Crystal; Space group; Functional; Magnetisation [T]
MgCr3O(PO4)3; P21/m; r²SCAN+U; 0.15
EuB₂Se₄; #97; r²SCAN; 0.53